{"formula": "Rb2SnZn2Te4", "sg": "C2/m", "xc": "DFT-PBEsol", "remark": "without LO-TO splitting", "highest zone-center phonon frequency [cm-1]": 193}
{"formula": "AgNi2InSb", "sg": "P3m1", "xc": "PET-OMat-S (machine-learned potential)", "elastic constant C44 [GPa]": 42.01, "Poisson's ratio (Hill average)": 0.329, "longitudinal speed of sound in a polycrystal [km/s]": 4.195, "transverse speed of sound in a polycrystal [km/s]": 2.120, "elastic Debye temperature [K]": 272.7}
{"formula": "rhombohedral niobium phosphide", "sg": "R3m, No. 160", "case": "constrained to the ZrP lattice", "xc": "rSCAN", "density of states within about 0.2 eV of the Fermi level [states/eV per atom]": 0.955, "mean Fermi velocity [10⁵ m/s]": 3.525}
{"formula": "monoclinic ordered Hf0.5Ti0.5Se2", "sg": "P2/m, No. 10", "xc": "rVV10", "density of states within about 0.2 eV of the Fermi level [states/eV per atom]": 0.216}
{"formula": "orthorhombic MgCuTe2", "sg": "Amm2, No. 38", "xc": "PET-MAD-S 1.6 (machine-learned potential)", "remark": "without LO-TO splitting", "highest zone-center phonon frequency [cm-1]": 264}
{"formula": "rhombohedral KIrS2", "sg": "R3m, No. 160", "xc": "DFT-HSE06", "volume [Å³/atom]": 20.1}
{"formula": "orthorhombic Ti2TaSi6", "sg": "C222, No. 21", "xc": "PET-OMAD-S (machine-learned potential)", "shear modulus (Hill average) [GPa]": 106.2, "Young's modulus (Hill average) [GPa]": 258.2, "Poisson's ratio (Hill average)": 0.215, "longitudinal speed of sound in a polycrystal [km/s]": 7.059, "transverse speed of sound in a polycrystal [km/s]": 4.251, "elastic Debye temperature [K]": 581.0}
{"formula": "trigonal barium phosphide", "sg": "P-3m1, No. 164", "xc": "DFT-PBEsol", "remark": "doubtful", "lattice constant c [Å]": 6.726}
{"formula": "tetragonal HfCrAg", "sg": "P4/nmm, No. 129", "case": "constrained to the HfNbAg lattice", "xc": "DFT-HSE06", "calculated band gap [eV]": 0.00}
{"formula": "tetragonal CsLi2F3", "sg": "I4/mmm, No. 139", "xc": "DFT-r2SCAN", "static dielectric constant": 11.7}
{"formula": "B2 MgTl", "xc": "DFT-r2SCAN", "calculated band gap [eV]": 0.00, "observed": "band gap = 0 eV (a metal, no gap)"}
{"formula": "15R-ZnS", "sg": "R3m", "case": "+1.5% biaxial strain in the (0001) plane", "xc": "DFT-PBEsol", "remark": "doubtful: a label or description may not fit the structure that was computed", "calculated band gap [eV]": 2.06, "observed": "unstrained ZnS (β, F-43m): band gap = 3.54 eV (300 K)"}
{"formula": "orthorhombic Mg2Cd3ZnTe6", "sg": "C222, No. 21", "xc": "DFT-r2SCAN", "volume [Å³/atom]": 33.6}
{"formula": "hexagonal KHI2", "sg": "P6_3/mmc, No. 194", "xc": "HSEsol", "calculated band gap [eV]": 4.68}
{"formula": "trigonal VInAsF6", "sg": "P3, No. 143", "xc": "DFT-PBEsol", "remark": "doubtful: two programs disagree under PBEsol", "volume [Å³/atom]": 18.6}
{"formula": "rhombohedral Sb2Se2Te", "sg": "R-3m, No. 166", "xc": "M06", "calculated band gap [eV]": 1.60}
{"formula": "tetragonal CaY2Zn2Au", "sg": "I4mm, No. 107", "xc": "DFT-PBEsol", "elastic constant C33 [GPa]": 90.68, "elastic constant C44 [GPa]": 37.35, "Poisson's ratio (Hill average)": 0.283, "longitudinal speed of sound in a polycrystal [km/s]": 3.905, "transverse speed of sound in a polycrystal [km/s]": 2.149, "elastic Debye temperature [K]": 252.7}
{"formula": "Cu3Al", "sg": "P4/mmm", "xc": "DFT-PBEsol", "volume [Å³/atom]": 12.0}
{"formula": "trigonal Ba2CaS3", "sg": "P-3m1, No. 164", "xc": "PET-OMat-S (machine-learned potential)", "formation energy [eV/atom]": -2.07}
{"formula": "rhombohedral WAg5", "sg": "R32, No. 155", "xc": "DFT-r2SCAN", "volume [Å³/atom]": 16.9}
{"formula": "tetragonal MgSc2Pd3", "sg": "P4/mmm, No. 123", "case": "+3.6% axial strain in the [110] direction", "xc": "PET-OMat-S (machine-learned potential)", "lowest optical phonon at the zone centre (negative if imaginary) [cm⁻¹]": 72.65}
{"formula": "trigonal CdPbTeO6", "sg": "P312, No. 149", "xc": "BEEF-vdW", "bulk modulus [GPa]": 90}
{"formula": "cubic MgRh2", "sg": "Fd-3m, No. 227", "xc": "DFT-r2SCAN", "volume [Å³/atom]": 15.8}
{"formula": "monoclinic TaMo3CN", "sg": "Cm, No. 8", "xc": "DFT-PBEsol", "bulk modulus [GPa]": 294}
{"formula": "monoclinic ordered Ge0.5Sn0.5S", "sg": "C2/m, No. 12", "xc": "HSEsol", "volume [Å³/atom]": 21.6}
{"formula": "orthorhombic CuCOBr", "sg": "Pmn2_1, No. 31", "xc": "SOGGA11-X", "calculated smallest direct gap [eV]": 6.066}
{"formula": "rhombohedral CsYSe2", "sg": "R3m, No. 160", "xc": "DFT-r2SCAN", "formation energy [eV/atom]": -2.02}
{"formula": "monoclinic PtPdSe4", "sg": "P2_1/c, No. 14", "case": "+4.5% isotropic strain within the (001) plane", "xc": "optB88-vdW", "remark": "doubtful: it relaxed to a cell whose proportions differ from the given one's by over 8%", "energy relative to the unstrained cell [meV/atom]": 18.32, "mean in-plane stress, positive in tension [GPa]": 0.764}
{"formula": "hexagonal TiNbAl", "sg": "P6_3/mmc, No. 194", "xc": "OFR2", "density of states within about 0.2 eV of the Fermi level [states/eV per atom]": 0.445}
{"formula": "hexagonal SrMgAl4", "sg": "P6/mmm, No. 191", "case": "+2% axial strain in the [11-20] direction", "xc": "rVV10", "density of states within about 0.2 eV of the Fermi level [states/eV per atom]": 0.521}
{"formula": "rhombohedral ordered AlP0.2Sb0.8", "sg": "R3m, No. 160", "xc": "DFT-PBEsol", "bulk modulus [GPa]": 58}
{"formula": "rhombohedral Bi3AlS6", "sg": "R3m, No. 160", "xc": "DFT (LDA)", "hole mass (harmonic mean over directions) [m_e]": 1.098}